Simulation summary

formula	case	functional	result
gaseous La(SiH3)Cl2	name: dichloro(silyl)lanthanum	ωB97M-V without VV10//ωB97X-D3(BJ)	electric dipole moment 4.85 D
gaseous SiCl2(NHMe2)	-	PBE0-D3(BJ)	molecular dipole moment 6.05 D; E(HOMO) -6.31 eV; calculated HOMO-LUMO energy gap 5.69 eV; vibrational zero-point energy 261.1 kJ mol⁻¹; standard molar entropy at 298 K 384 J/(mol K); strongest IR band position (harmonic) 445 cm^-1
gaseous Ir(EtCp)(chd)	chd: 1,3-cyclohexadiene	ωB97X-D3(BJ)	electric dipole moment 1.07 D
gaseous SeCl(OiPr)	-	PBE0-D3(BJ)	molecular dipole moment 2.26 D; E(HOMO) -6.58 eV; calculated HOMO-LUMO energy gap 4.68 eV; vibrational zero-point energy 261.3 kJ mol⁻¹; standard molar entropy at 298 K 383 J/(mol K); strongest IR band position (harmonic) 951 cm^-1
an isolated pair of neutral K and Ge atoms	lowest electronic state found, positive if the Ge end is positive	scalar-relativistic r2SCAN	dipole moment with the atoms 0.5 Å apart -0.48 D; dipole moment with the atoms 0.6 Å apart -2.64 D; dipole moment with the atoms 0.7 Å apart -3.03 D; dipole moment with the atoms 0.8 Å apart -3.32 D; dipole moment with the atoms 0.9 Å apart -5.11 D; dipole moment with the atoms 1 Å apart -5.37 D
gaseous SiH(OMe)2	name: hydridodimethoxosilicon	ωB97M-V without VV10//ωB97X-D3(BJ)	electric dipole moment 1.40 D
gaseous CH3F	-	PBE0-D3(BJ)	μ 1.78 D; HOMO energy (E_HOMO) -9.87 eV; calculated HOMO–LUMO energy gap 9.78 eV; E_ZPE 103.2 kJ mol⁻¹; standard molar entropy at 298 K 223 J/(mol K)
free pair of neutral rhodium and gold atoms	lowest state identified, negative values mean the gold end is negative	scalar-relativistic r2SCAN	dipole moment with the atoms 0.9 Å apart -0.98 D; dipole moment with the atoms 1 Å apart -0.97 D; dipole moment with the atoms 1.1 Å apart 1.60 D; dipole moment with the atoms 1.2 Å apart -0.86 D; dipole moment with the atoms 1.3 Å apart 0.08 D; dipole moment with the atoms 1.4 Å apart -0.58 D
gaseous TaCl3Br2	name: dibromotrichlorotantalum	ωB97M-V without VV10//ωB97X-D3(BJ)	electric dipole moment 0.18 D
gaseous As(OH)	name: hydroxoarsenic	ωB97M-V without VV10//ωB97X-D3(BJ)	electric dipole moment 1.37 D
gaseous SnF2Br	name: bromodifluorotin	ωB97M-V without VV10//ωB97X-D3(BJ)	electric dipole moment 2.84 D
gaseous ZrEt4	name: tetraethylzirconium	ωB97M-V without VV10//ωB97X-D3(BJ)	electric dipole moment 0.22 D